DFT results

The band of the bend of OH bonded to Si (the lower in wavenumber of 2 such; 2 modes per cell) at the reacting site before the step Ta-O-H* + HfCl4 → Ta-O-HfCl3* + HCl (earlier: TaCl5 binds at O-H and loses Cl as HCl, then H2O replaces the grafted group's Cl with OH, releasing HCl (four times)) on α-cristobalite SiO2(101) with 4.9 single silanols per nm² (1.6 nm² cell) was studied in GGA-PBEsol (remark: not checked against measurements; rough, from few k-points), where its IR intensity per cell summed over both in-plane directions equals 210 km/mol.